Calculated properties

Crystal & System & Method & Remark & Result \\
\hline
the aqueous cleavage of the Si-O bond of SiH(CH3)2-OSiH3 (a cluster model of a silylated oxide or low-k film) by water & 3 further explicit waters, in pure water, direct path with no adduct & DLPNO-CCSD(T)/CBS//B3LYP-D4 plus ωB97M-V/SMD solvation & this method missed its lab check; the change with temperature is unreliable & log10 of the Eyring rate per bond in s⁻¹ (80 °C, in pure water) -8.7; log10 of the Eyring rate per bond in s⁻¹ (160 °C, in pure water) -6.4 \\
Si(OH)$_2$F-NHSiH$_3$ + HO$_2$⁻ (O-O intact) in aqueous solution, Si-N bond cleavage (silicon nitride cluster model) & 3 additional explicit water molecules, 1 M etchant, associative mechanism & ωB97M-V/C-PCM//B3LYP-D4 & this method missed its lab check; the change with temperature is unreliable; ωB97M-V's Si-N barriers are far below those from measured etch rates & log10 of the Eyring rate per bond in s⁻¹ (80 °C, 1 mol/L of etchant) 7.5 \\
aqueous reaction of H$_3$PO$_4$ with SiF$_3$–N(SiH$_3$)$_2$ (a molecular model of silicon nitride) to cleave the Si–N linkage & 2 additional explicit water molecules, 1 M etchant, associative mechanism & r2SCAN-D4/SMD//B3LYP-D4 & this method missed its lab check; the change with temperature is unreliable; ωB97M-V's Si-N barriers are far below those from measured etch rates & log10 of the Eyring rate per bond in s⁻¹ (80 °C, 1 mol/L of etchant) 5.4; log10 of the Eyring rate per bond in s⁻¹ (160 °C, 1 mol/L of etchant) 5.2 \\
attack of aqueous F⁻, accompanied by NH$_4$⁺, on SiGe (modeled by the GeH(SiH$_3$)(OH)-SiH$_3$ cluster) with rupture of the Ge–Si bond & 1 M pre-complexed etchant, +3 explicit H2O, direct reaction, no adduct formed & r2SCAN-D4/SMD//B3LYP-D4 & this method missed its lab check; the change with temperature is unreliable; rough, as its top isn't a saddle; ωB97M-V's barriers for Ge and SiGe are far above those from measured etch rates & log10 of the Eyring rate per bond in s⁻¹ (80 °C, 1 mol/L of preassociated etchant) -8.7 \\
aqueous oxidation of the Si-H bond of Si-H on the dimer of a nine-atom cage cut from Si(100) and capped with H (a cluster model of silicon) by peracetic acid & oxidation in a single elementary step, 1 molar etchant, 3 more waters included explicitly & r2SCAN-D4/SMD//B3LYP-D4 & this method missed its lab check; the change with temperature is unreliable; another saddle is lower in this method & log10 of the Eyring rate per bond in s⁻¹ (80 °C, 1 mol/L of etchant) -1.4 \\
oxidation of the SiGe model compound GeH$_2$(SiH$_3$)–H at the Ge–H bond with ClO⁻ in aqueous solution & oxidation in a single elementary step, 1 molar etchant, 3 more waters included explicitly & DLPNO-CCSD(T)/CBS//B3LYP-D4 plus ωB97M-V/SMD solvation & this method missed its lab check; the change with temperature is unreliable; B3LYP-D4 and ωB97M-V disagree, so the saddle may be misplaced; only the oxidant's O transfer was searched, and its Cl transfer may be much faster; ωB97M-V's barriers for Ge and SiGe are far above those from measured etch rates & log10 of the Eyring rate per bond in s⁻¹ (80 °C, 1 mol/L of etchant) -6.4 \\
oxidative attack of H$_2$O$_2$ on the In–Sb bond of the In(OH)$_2$(H$_2$O)–SbH$_2$ cluster model of InSb in water & stepwise oxidative pathway, 1 M etchant, 3 added explicit waters & ωB97M-V/C-PCM//B3LYP-D4 & this method missed its lab check; the change with temperature is unreliable; probably too high, as this functional overestimates saddles with a long O-O bond; the metal has fewer neighbors than in many solids, so may react far more easily than its film; the metal may hold too few waters; ωB97M-V's barriers on metals are below measured ones & log10 of the Eyring rate per bond in s⁻¹ (80 °C, 1 mol/L of etchant) -2.6 \\
aqueous cleavage of the Ge-O bond of GeH2(GeH3)-OH (a cluster model of germanium) by F⁻ & 3 additional explicit water molecules, 1 M etchant, associative mechanism & PBE0-D3(BJ)/SMD//B3LYP-D4 & this method missed its lab check; rough, as its top isn't a saddle & log10 of the Eyring rate per bond in s⁻¹ (25 °C, 1 mol/L of etchant) -1.7 \\
OH⁻/N(CH$_3$)$_4$⁺-driven aqueous cleavage of the Si-N bond in the SiO_xN_y model cluster Si(OSiH$_3$)$_2$(NH$_2$)-NHSiH$_3$ & associative mechanism, 3 additional explicit waters, preformed etchant complex at 1 mol/L & PBE0-D3(BJ)/SMD//B3LYP-D4 & this method missed its lab check; the change with temperature is unreliable; probably overstates the barrier, as another protonated group would leave first; ωB97M-V's Si-N barriers are far below those from measured etch rates & log10 of the Eyring rate per bond in s⁻¹ (80 °C, 1 mol/L of preassociated etchant) 4.2 \\
wet H$_3$PO$_4$ etch of the Si-O bond in SiH(CH$_3$)$_2$-OSiH$_3$, a cluster representing a silylated oxide or low-k film & explicit solvation by 3 extra waters, 1 molar etchant, direct channel, not via an adduct & ωB97M-V/C-PCM//B3LYP-D4 & this method missed its lab check; the change with temperature is unreliable & log10 of the Eyring rate per bond in s⁻¹ (80 °C, 1 mol/L of etchant) -2.7; log10 of the Eyring rate per bond in s⁻¹ (160 °C, 1 mol/L of etchant) -1.5 \\
aqueous peracetic acid oxidizing the Ge-Ge bond of the SiGe model cluster Ge(GeH$_3$)(SiH$_3$)(OH)-GeH$_3$ & oxidation in a single elementary step, 1 molar etchant, 3 more waters included explicitly & ωB97M-V/SMD//B3LYP-D4 & this method missed its lab check; the change with temperature is unreliable; ωB97M-V's barriers for Ge and SiGe are far above those from measured etch rates & log10 of the Eyring rate per bond in s⁻¹ (80 °C, 1 mol/L of etchant) -6.5 \\
the aqueous cleavage of the Ge-N bond of GeF3-NH2 (a cluster model of the oxidised surface of a nitride of Ge) by HCl & 3 further explicit waters, etchant at 1 mol/L, its parts already together, associative path & ωB97M-V/C-PCM//B3LYP-D4 & this method missed its lab check; the change with temperature is unreliable & log10 of the Eyring rate per bond in s⁻¹ (80 °C, 1 mol/L of preassociated etchant) -0.5 \\
the aqueous oxidation of the Si-H bond of Si(SiH3)F2-H (a cluster model of silicon) by ClO⁻ & 3 further explicit waters, etchant at 1 mol/L, multistep oxidation & r2SCAN-D4/SMD//B3LYP-D4 & this method missed its lab check; the change with temperature is unreliable; only the oxidant's O transfer was searched, and its Cl transfer may be much faster & log10 of the Eyring rate per bond in s⁻¹ (80 °C, 1 mol/L of etchant) 6.0 \\
Si–Si bond breaking by F⁻ attack on Si(SiH$_3$)F$_2$-SiH$_3$ in water (cluster model for Si) & 6 additional explicit water molecules, 1 M etchant, associative mechanism & r2SCAN-D4/SMD//B3LYP-D4 & this method missed its lab check; the change with temperature is unreliable & log10 of the Eyring rate per bond in s⁻¹ (80 °C, 1 mol/L of etchant) 3.8 \\
aqueous oxidation of the Si-Si bond of Si(AsH2)(SiH3)(OH)-SiH3 (a cluster model of silicon with arsenic) by H2O2 & stepwise oxidative pathway, 1 M etchant, 3 added explicit waters & ωB97M-V/C-PCM//B3LYP-D4 & this method missed its lab check; the change with temperature is unreliable & log10 of the Eyring rate per bond in s⁻¹ (80 °C, 1 mol/L of etchant) -2.1 \\
Si–O bond cleavage in Si(GeH$_3$)$_3$-OH (a cluster model of SiGe) by HF together with H$_3$O⁺ in aqueous solution & associative mechanism, 3 additional explicit waters, preformed etchant complex at 1 mol/L & r2SCAN-D4/SMD//B3LYP-D4 & this method missed its lab check; the change with temperature is unreliable; rough, as its top isn't a saddle & log10 of the Eyring rate per bond in s⁻¹ (80 °C, 1 mol/L of preassociated etchant) 3.5 \\
reaction of H$_2$SO$_4$ with In(OH)$_2$(H$_2$O)–AsH$_2$ (model compound for InAs) that cleaves the In–As linkage in aqueous solution & 3 extra explicit H2O, [preassociated etchant] = 1 M, via initial coordination of the entering group to the metal & LC-ωPBE-D3(BJ)/SMD//B3LYP-D4 & this method missed its lab check; the metal has fewer neighbors than in many solids, so may react far more easily than its film; the metal may hold too few waters; ωB97M-V's barriers on metals are below measured ones & log10 of the Eyring rate per bond in s⁻¹ (25 °C, 1 mol/L of preassociated etchant) -0.5 \\
aqueous cleavage of the Si-Ge bond of SiH2-Ge on an edge of a ten-atom cage cut from silicon and capped with H, as on a (100) face, with Si elsewhere (a cluster model of SiGe) by HF2⁻ & 3 additional explicit water molecules, 1 M etchant, associative mechanism & r2SCAN-D4/SMD//B3LYP-D4 & this method missed its lab check; the change with temperature is unreliable; rough, as its top isn't a saddle; ωB97M-V's barriers for Ge and SiGe are far above those from measured etch rates & log10 of the Eyring rate per bond in s⁻¹ (80 °C, 1 mol/L of etchant) 0.5 \\
the aqueous cleavage of the Si-N bond of SiF3-N(SiH3)2 (a cluster model of silicon nitride) by HF & 4 further explicit waters, etchant at 1 mol/L, associative path & LC-ωPBE-D3(BJ)/SMD//B3LYP-D4 & this method missed its lab check; the change with temperature is unreliable; rough, as its top isn't a saddle; ωB97M-V's Si-N barriers are far below those from measured etch rates & log10 of the Eyring rate per bond in s⁻¹ (80 °C, 1 mol/L of etchant) 6.1 \\
aqueous-phase scission of the germanium–oxygen bond in Ge(OH)$_3$-OGe(OH)$_3$ (a molecular model for GeO$_2$) by the HF$_2$⁻ ion & no added explicit water, 1 mol L⁻¹ etchant, associative reaction path & ωB97M-V/C-PCM//B3LYP-D4 & this method missed its lab check; the change with temperature is unreliable; the vibrations don't confirm a saddle; with so few waters the barrier may be far off & log10 of the Eyring rate per bond in s⁻¹ (80 °C, 1 mol/L of etchant) 7.8 \\
the aqueous cleavage of the Si-N bond of Si(NH2)3-N(SiH3)2 (a cluster model of silicon nitride) by NH2O⁻ & 3 further explicit waters, etchant at 1 mol/L, associative path & ωB97M-V/C-PCM//B3LYP-D4 & this method missed its lab check; the change with temperature is unreliable; ωB97M-V's Si-N barriers are far below those from measured etch rates & log10 of the Eyring rate per bond in s⁻¹ (80 °C, 1 mol/L of etchant) 3.0 \\
aqueous H$_2$O$_2$ with NH$_3$ oxidizing the Ge-Ge bond of the germanium model cluster GeH(GeH$_3$)$_2$-GeH$_3$ & +3 explicit H2O, [preassociated etchant] = 1 M, one-step oxidation & r2SCAN-D4/SMD//B3LYP-D4 & this method missed its lab check; the change with temperature is unreliable; ωB97M-V's barriers for Ge and SiGe are far above those from measured etch rates & log10 of the Eyring rate per bond in s⁻¹ (80 °C, 1 mol/L of preassociated etchant) -3.8 \\
aqueous cleavage of the Ge-F bond of Ge(OH)3-F by F⁻ & 3 additional explicit water molecules, 1 M etchant, associative mechanism & PBE0-D3(BJ)/SMD//B3LYP-D4 & this method missed its lab check; the change with temperature is unreliable & log10 of the Eyring rate per bond in s⁻¹ (80 °C, 1 mol/L of etchant) 8.1 \\
Si–Si cleavage step in silicon wet etching by aqueous HF with H$_3$O⁺ (cluster model SiH$_2$F-SiH$_3$) & associative mechanism, 3 additional explicit waters, preformed etchant complex at 1 mol/L & ωB97M-V/C-PCM//B3LYP-D4 & this method missed its lab check; the change with temperature is unreliable & log10 of the Eyring rate per bond in s⁻¹ (80 °C, 1 mol/L of preassociated etchant) -10.2 \\